First-principles data

According to r2SCAN, Er2NiSn6 (Cmmm) has a D_calc of 8.58 g cm⁻³ and an electronic density of states at the Fermi level N(EF) of 0.295 per eV per atom.
At the r2SCAN level, BiPbMg3BaF (P4/nmm, no. 129) shows a magnetization M of 0.00 μB/atom.
At the HSE06 level, Na3MgSbS (P4/nmm) shows a calculated direct gap Eg^dir of 1.81 eV.
According to r²SCAN+rVV10, TaNaTe2 (P31m, no. 157) has a magnetization M of 0.00 μB/atom.
According to r²SCAN+rVV10, TlNa3I4 (I4/mmm, no. 139) has a magnetization M of 0.00 μB/atom.
According to PBE, a (1 0 0) slab of lithium disulfide (LiS) (Fm-3m, no. 225) has a surface energy per unit area of 0.25 J m⁻².
According to r2SCAN, calcium hydroxide (Ca(OH)2) (Pnma, no. 62) has a D_calc of 2.49 g cm⁻³, an E_compound − E_competing phases of 14 meV/atom and a cohesion energy of 4.49 eV per atom. When Ca(OH)2 (P-3m1) is measured, the cohesive energy is 2097.9 kJ/mol (298.15 K, enthalpy of atomisation at 298 K). When Ca(OH)2 (phase not stated) is measured, the density is 2.24 g/cm³ (hexagonal).
At the r²SCAN+D4 level, TaCu3Te2Se2 (Cmm2, no. 35) shows a cell volume per atom of 24.1 Å³ per atom.
At the diffusion Monte Carlo on cohesion (with LDA's fixed nodes, against r²SCAN+rVV10) level, CaRbAs (P4/nmm, no. 129) shows a DMC correction to the cohesive energy of -0.23 eV per atom.
According to r2SCAN, Zn3Pb8F22 (P1, no. 1) has a cell volume per atom of 14.7 Å³ per atom.
At the VASP (LDA) level, garnet phosphor {Lu11Y1}[Sc8](Al12)O48 activated with cerium shows an optical emission energy of 2.654 eV and a vibrational width (T = 300 K) of 204 meV.
According to r2SCAN, Hg5Bi2Si4F36 (P-3, no. 147) has a static k value of 6.6.
At the PBE level, a (1 1 1) slab of protactinium (Pa) (Fm-3m, no. 225) shows a work function φ of 3.29 eV.
According to r²SCAN+rVV10, Sr2AlNbO6 (Fm-3m) has a D_calc of 5.54 g cm⁻³, an E_compound − E_competing phases of -67 meV/atom and a cohesion energy of 6.52 eV per atom.
According to r²SCAN+rVV10, a (1 0 0)-oriented SnAlLiSe4 surface (I-4, no. 82) has an ionization energy of 6.15 eV.
According to our DFT code (r²SCAN, Freysoldt), 3-fold VO beside the dopant in Sr-doped polar HfO2 with Δμ(O) = −2 eV has an energy depth of the first captured electron of 1.47 eV, a relaxation energy for the first trapped electron of 1.03 eV, an effective correlation energy U_eff of 0.654 eV and a binding energy (BE) of 2.52 eV.
According to our DFT code (PBE), NbN on thirteen monolayers of aluminum nitride on GaN strained by +0%, with indium in atomic plane 2 of the channel (remark: planes in order from the GaN) has a sheet density of 35.0 10¹²/cm², a φb,mean of 1.60 eV, a smallest out-of-plane buckling of a nitride atomic layer of 0.57 Å, a depth of the two-dimensional electron system (2DES) of 3.71 Å and a sub-band separation of 0.861 eV.
According to PBE, LaSi2 (P6/mmm) has a D_calc of 4.98 g cm⁻³, an E_compound − E_competing phases of 26 meV/atom, a cohesion energy of 5.09 eV per atom and an electronic density of states at the Fermi level N(EF) of 0.78 per eV per atom. Experiment gives LaSi2 (tetragonal, ThSi2 type, I41/amd) a density of 5 g/cm³.
According to HSE06 defect energies with mass action, Nb-doped WS2 (10^20.4 cm⁻³) grown at 1000 °C with an anion share of 0.85 (remark: an upper limit) has a log10 of the compensating charge concentration in cm⁻³ of 12.
At the r²SCAN+rVV10 level, BiNaO2 (C2/c, no. 15) (remark: no self-trapped carrier was found) shows an EST (electron) of 0.00 eV.
At the r2SCAN level, the (100) surface of ZnAl8As9 (Imm2) shows a surface energy per unit area of 0.83 J m⁻².
According to r²SCAN+rVV10, a (0 0 1)-oriented WTl2Se4 surface (C222, no. 21) has an ionization potential (semilocal DFT) of 5.26 eV and a CBM depth below vacuum (semi-local functional) of 4.29 eV.
At the HSE06 level, NaCuSe (P4/nmm) shows a calculated band gap of 1.22 eV.
According to r2SCAN, Mg3H (P6_3/m, no. 176) has a formation energy of 0.11 eV per atom.
According to VASP (PBEsol), GaAs, doped with 10^20.1 cm⁻³ Hg, grown at 550 °C with anion share 0.42 (remark: in holes, at the solubility limit) has a doping limit in cm⁻³ (log10) of 17.00.
According to r²SCAN+rVV10, a (0001)-oriented Cd2OCl2 surface (P-3m1, no. 164) has a surface energy per unit area of 0.12 J m⁻².
According to r2SCAN, CaNi2Ge2 (I4/mmm) has a magnetization M of 0.00 μB/atom.
At the r2SCAN level, Hf7N8 (R-3m, no. 166) shows a cell volume per atom of 11.9 Å³ per atom.
According to PBE, Sn2In3Y4Ba (P4/mmm, no. 123) has a calculated band gap of 0.00 eV.
According to VASP (PBE, full mesh), S–Al in 15 µm of silicon, doped to 1e14 cm⁻³ has an energy distance from the last level up to the conduction band of 0.402 eV and a dark current density (log10) of -17.0 A/cm².
At the r²SCAN+rVV10 level, a (0 1 0)-oriented PbSbF9 surface (C2/c, no. 15) shows an ionization potential (semilocal DFT) of 10.97 eV and a CBM depth below vacuum (semi-local functional) of 9.89 eV.
According to HSE06+D3, SnGeO3 (P2_12_12_1, no. 19) has a formation energy of -1.47 eV per atom.